When BaYAgS3 (Cmcm) is calculated with r2SCAN, the EFG tensor eigenvalue Vzz for Y is 2.89 ×10²¹ V/m² and the quadrupole asymmetry parameter for yttrium is 0.27. We ran r2SCAN+rVV10 on CoS6V2 (C2/m) and found that its EFG tensor eigenvalue Vzz for Co is -5.75 ×10²¹ V/m², its quadrupole asymmetry parameter for cobalt is 0.38, its Co quadrupolar coupling magnitude is 58.4 MHz, its highest Co NQR frequency is 12.3 MHz, its EFG tensor eigenvalue Vzz for V is -1.88 ×10²¹ V/m² and its quadrupole asymmetry parameter for vanadium is 0.62. We ran r2SCAN on Ca2CuGe3Ni4 (P-4m2) and found that its EFG tensor eigenvalue Vzz for Ca is 0.49 ×10²¹ V/m², its quadrupole asymmetry parameter for calcium is 0.12, its Ca quadrupolar coupling magnitude is 0.483 MHz, its highest Ca NQR frequency is 0.103 MHz, its EFG tensor eigenvalue Vzz for Cu is 1.49 ×10²¹ V/m² and its quadrupole asymmetry parameter for copper is 0.00. When CaMgZn (Pnma) is calculated with r2SCAN, the EFG tensor eigenvalue Vzz for Ca is 1.13 ×10²¹ V/m², the quadrupole asymmetry parameter for calcium is 0.31, the Ca quadrupolar coupling magnitude is 1.11 MHz, the highest Ca NQR frequency is 0.236 MHz, the EFG tensor eigenvalue Vzz for Mg is -0.61 ×10²¹ V/m² and the quadrupole asymmetry parameter for magnesium is 0.35. We ran r2SCAN on Mn4ZnAlC2 (P-6m2) and found that its EFG tensor eigenvalue Vzz for Zn is -5.99 ×10²¹ V/m², its quadrupole asymmetry parameter for zinc is 0.00, its Zn quadrupolar coupling magnitude is 17.7 MHz, its highest Zn NQR frequency is 5.30 MHz, its EFG tensor eigenvalue Vzz for Al is -2.65 ×10²¹ V/m² and its quadrupole asymmetry parameter for aluminum is 0.00. We ran r2SCAN on N2SSc4Sn (P-6m2) and found that its EFG tensor eigenvalue Vzz for S is 3.41 ×10²¹ V/m², its quadrupole asymmetry parameter for sulfur is 0.00, its S quadrupolar coupling magnitude is 5.71 MHz and its highest S NQR frequency is 2.86 MHz. When Fe3ZnSb8 (P2/m) is calculated with r2SCAN, the EFG tensor eigenvalue Vzz for Zn is 3.24 ×10²¹ V/m², the quadrupole asymmetry parameter for zinc is 0.34, the Zn quadrupolar coupling magnitude is 9.57 MHz and the highest Zn NQR frequency is 2.81 MHz. We ran r2SCAN on GeMnRuTi (I-4m2) and found that its EFG tensor eigenvalue Vzz for Ti is -0.84 ×10²¹ V/m², its quadrupole asymmetry parameter for titanium is 0.00, its Ti quadrupolar coupling magnitude is 5.02 MHz, its highest Ti NQR frequency is 1.08 MHz, its EFG tensor eigenvalue Vzz for Mn is 3.05 ×10²¹ V/m² and its quadrupole asymmetry parameter for manganese is 0.00. We ran r2SCAN on LaOPTi (P4/nmm) and found that its EFG tensor eigenvalue Vzz for La is 3.09 ×10²¹ V/m², its quadrupole asymmetry parameter for lanthanum is 0.00, its La quadrupolar coupling magnitude is 15.4 MHz, its highest La NQR frequency is 3.30 MHz, its EFG tensor eigenvalue Vzz for Ti is 5.91 ×10²¹ V/m² and its quadrupole asymmetry parameter for titanium is 0.00. We ran r2SCAN+U on O12P3TiW (R3c) and found that its EFG tensor eigenvalue Vzz for Ti is 0.71 ×10²¹ V/m², its quadrupole asymmetry parameter for titanium is 0.00, its Ti quadrupolar coupling magnitude is 4.26 MHz, its highest Ti NQR frequency is 0.914 MHz, its EFG tensor eigenvalue Vzz for W is -31.5 ×10²¹ V/m² and its quadrupole asymmetry parameter for tungsten is 0.00. When NNiTi2 (Cmcm) is calculated with r2SCAN, the EFG tensor eigenvalue Vzz for Ni is -2.03 ×10²¹ V/m², the quadrupole asymmetry parameter for nickel is 0.63, the Ni quadrupolar coupling magnitude is 7.96 MHz, the highest Ni NQR frequency is 4.24 MHz, the EFG tensor eigenvalue Vzz for N is -0.22 ×10²¹ V/m² and the quadrupole asymmetry parameter for nitrogen is 0.07. We ran r2SCAN on Ge2MnY2 (C2/m) and found that its EFG tensor eigenvalue Vzz for Mn is 1.57 ×10²¹ V/m², its quadrupole asymmetry parameter for manganese is 0.75, its Mn quadrupolar coupling magnitude is 12.5 MHz and its highest Mn NQR frequency is 3.44 MHz. We ran r2SCAN+rVV10 on HfS4Sn (C2/m) and found that its EFG tensor eigenvalue Vzz for Hf is 9.03 ×10²¹ V/m², its quadrupole asymmetry parameter for hafnium is 0.23, its Hf quadrupolar coupling magnitude is 735 MHz, its highest Hf NQR frequency is 157 MHz, its EFG tensor eigenvalue Vzz for Sn is 4.75 ×10²¹ V/m² and its quadrupole asymmetry parameter for tin is 0.10. When Ag4MgSrZn2 (R-3m) is calculated with r2SCAN, the EFG tensor eigenvalue Vzz for Sr is -2.64 ×10²¹ V/m², the quadrupole asymmetry parameter for strontium is 0.00, the Sr quadrupolar coupling magnitude is 19.5 MHz, the highest Sr NQR frequency is 3.25 MHz, the EFG tensor eigenvalue Vzz for Mg is 0.01 ×10²¹ V/m² and the EFG tensor eigenvalue Vzz for Zn is 3.87 ×10²¹ V/m². When Ge4InRh2Y4 (C2/m) is calculated with r2SCAN, the EFG tensor eigenvalue Vzz for Rh is 4.29 ×10²¹ V/m², the quadrupole asymmetry parameter for rhodium is 0.41, the EFG tensor eigenvalue Vzz for In is -6.75 ×10²¹ V/m², the quadrupole asymmetry parameter for indium is 0.48, the In quadrupolar coupling magnitude is 126 MHz and the highest In NQR frequency is 20.6 MHz. We ran r2SCAN on AgAuLaPd (R3m) and found that its EFG tensor eigenvalue Vzz for La is -5.67 ×10²¹ V/m², its quadrupole asymmetry parameter for lanthanum is 0.00, its La quadrupolar coupling magnitude is 28.3 MHz, its highest La NQR frequency is 6.05 MHz, its EFG tensor eigenvalue Vzz for Pd is 9.95 ×10²¹ V/m² and its quadrupole asymmetry parameter for palladium is 0.00. When Y5AsSe4 (Immm) is calculated with r2SCAN, the EFG tensor eigenvalue Vzz for As is 1.77 ×10²¹ V/m², the quadrupole asymmetry parameter for arsenic is 0.65, the As quadrupolar coupling magnitude is 13.3 MHz and the highest As NQR frequency is 7.11 MHz. When ScRhIn2 (Cmcm) is calculated with r2SCAN, the EFG tensor eigenvalue Vzz for Sc is 4.55 ×10²¹ V/m², the quadrupole asymmetry parameter for scandium is 0.51, the Sc quadrupolar coupling magnitude is 24.2 MHz, the highest Sc NQR frequency is 5.05 MHz, the EFG tensor eigenvalue Vzz for Rh is -5.23 ×10²¹ V/m² and the quadrupole asymmetry parameter for rhodium is 0.58. We ran r2SCAN on Zr4InC2Se (P-6m2) and found that its EFG tensor eigenvalue Vzz for Se is 8.27 ×10²¹ V/m² and its quadrupole asymmetry parameter for selenium is 0.00. When AlNiPdPt (Pmmm) is calculated with r2SCAN, the EFG tensor eigenvalue Vzz for Ni is -1.19 ×10²¹ V/m², the quadrupole asymmetry parameter for nickel is 0.16, the Ni quadrupolar coupling magnitude is 4.65 MHz, the highest Ni NQR frequency is 2.34 MHz, the EFG tensor eigenvalue Vzz for Pd is -6.90 ×10²¹ V/m² and the quadrupole asymmetry parameter for palladium is 0.58. We ran r2SCAN on Al4GeS4 (Pa-3) and found that its EFG tensor eigenvalue Vzz for Ge is -1.25 ×10²¹ V/m², its quadrupole asymmetry parameter for germanium is 0.00, its Ge quadrupolar coupling magnitude is 5.92 MHz and its highest Ge NQR frequency is 0.986 MHz. We ran r2SCAN on As2CaCr2 (I4/mmm) and found that its EFG tensor eigenvalue Vzz for Ca is -0.72 ×10²¹ V/m², its quadrupole asymmetry parameter for calcium is 0.00, its Ca quadrupolar coupling magnitude is 0.712 MHz, its highest Ca NQR frequency is 0.153 MHz, its EFG tensor eigenvalue Vzz for Cr is 2.33 ×10²¹ V/m² and its quadrupole asymmetry parameter for chromium is 0.00. When La3S7Sc2 (C2/m) is calculated with r2SCAN, the EFG tensor eigenvalue Vzz for Sc is -2.55 ×10²¹ V/m², the quadrupole asymmetry parameter for scandium is 0.06, the Sc quadrupolar coupling magnitude is 13.6 MHz and the highest Sc NQR frequency is 2.90 MHz. When DyCrTeO6 (P-31c) is calculated with r2SCAN+U, the EFG tensor eigenvalue Vzz for Cr is 0.89 ×10²¹ V/m², the quadrupole asymmetry parameter for chromium is 0.02, the Cr quadrupolar coupling magnitude is 3.22 MHz, the highest Cr NQR frequency is 1.61 MHz, the EFG tensor eigenvalue Vzz for Te is 3.06 ×10²¹ V/m² and the quadrupole asymmetry parameter for tellurium is 0.04. We ran r2SCAN on Hf4PdZn3 (P4/mmm) and found that its EFG tensor eigenvalue Vzz for Pd is -6.19 ×10²¹ V/m², its quadrupole asymmetry parameter for palladium is 0.00, its Pd quadrupolar coupling magnitude is 98.8 MHz and its highest Pd NQR frequency is 29.7 MHz. We ran r2SCAN+rVV10 on LaNaPb2S4 (I4/mmm) and found that its EFG tensor eigenvalue Vzz for La is -3.50 ×10²¹ V/m², its quadrupole asymmetry parameter for lanthanum is 0.00, its La quadrupolar coupling magnitude is 17.4 MHz and its highest La NQR frequency is 3.73 MHz. We ran r2SCAN on CuSb2 (Pnnm) and found that its EFG tensor eigenvalue Vzz for Cu is 0.76 ×10²¹ V/m², its quadrupole asymmetry parameter for copper is 0.26, its Cu quadrupolar coupling magnitude is 4.03 MHz, its highest Cu NQR frequency is 2.04 MHz, its EFG tensor eigenvalue Vzz for Sb is 7.39 ×10²¹ V/m² and its quadrupole asymmetry parameter for antimony is 0.59. When AcBrI2 (Cmcm) is calculated with r2SCAN+rVV10, the EFG tensor eigenvalue Vzz for Ac is -12.2 ×10²¹ V/m², the quadrupole asymmetry parameter for actinium is 0.11, the EFG tensor eigenvalue Vzz for I is -8.34 ×10²¹ V/m², the quadrupole asymmetry parameter for iodine is 0.76, the I quadrupolar coupling magnitude is 139 MHz and the highest I NQR frequency is 38.2 MHz. We ran r2SCAN+U on Ba2FeO6Re (I4/mmm) and found that its EFG tensor eigenvalue Vzz for Ba is 1.91 ×10²¹ V/m², its quadrupole asymmetry parameter for barium is 0.00, its Ba quadrupolar coupling magnitude is 10.9 MHz, its highest Ba NQR frequency is 5.45 MHz, its EFG tensor eigenvalue Vzz for Fe is 14.3 ×10²¹ V/m² and its quadrupole asymmetry parameter for iron is 0.00. When Si10TiW4 (I4/mmm) is calculated with r2SCAN, the EFG tensor eigenvalue Vzz for Ti is -0.59 ×10²¹ V/m², the quadrupole asymmetry parameter for titanium is 0.00, the Ti quadrupolar coupling magnitude is 3.50 MHz and the highest Ti NQR frequency is 0.749 MHz. We ran r2SCAN on CaIn4Zn (Cmcm) and found that its EFG tensor eigenvalue Vzz for Ca is 0.42 ×10²¹ V/m², its quadrupole asymmetry parameter for calcium is 0.87, its Ca quadrupolar coupling magnitude is 0.414 MHz and its highest Ca NQR frequency is 0.081 MHz. We ran r2SCAN+rVV10 on HgSn2Bi2 (P4/mbm) and found that its EFG tensor eigenvalue Vzz for Sn is 3.51 ×10²¹ V/m², its quadrupole asymmetry parameter for tin is 0.00, its EFG tensor eigenvalue Vzz for Bi is -22.9 ×10²¹ V/m², its quadrupole asymmetry parameter for bismuth is 0.18, its Bi quadrupolar coupling magnitude is 234 MHz and its highest Bi NQR frequency is 38.8 MHz.